Simulation summary

With r2SCAN, we obtain for Sc31TiAg32 (Im-3m) (remark: the magnetic order is undecided) a largest site-resolved magnetic moment of 1.53 μ_B, a saturation magnetization of 0.02 T, an abs((N_↑ − N_↓)/(N_↑ + N_↓)) at EF of 2 % and an energetic preference for ferromagnetism over the lowest-lying alternative ordering of -1 meV per magnetic atom.
Calculations on Ca12Fe4GaAl3Zr8Si4O48 (C2, No. 5) with r²SCAN+U yield a ρ_calc of 4.13 g/cm³ and an energy relative to competing phases of -4 meV/atom.